DFT results

r²SCAN run on hexagonal SrMgSi [#187] finished: volume = 28 Å³/atom
GGA-PBEsol run on tetragonal TiRuNiAl [#99] finished: bulk modulus = 200 GPa
GGA-PBEsol run on CuAu-I Al₀.₅Ga₀.₅As finished: volume = 23 Å³/atom
r²SCAN run on tetragonal CuTaW₂ [#99] finished: elastic Debye temperature = 340.8 K